Calculated properties

We ran PET-OMat-S (machine-learned potential) on CrNbCN (R3m, no. 160) (remark: without LO-TO splitting) and found that its ω_max(Γ) is 645 cm^-1.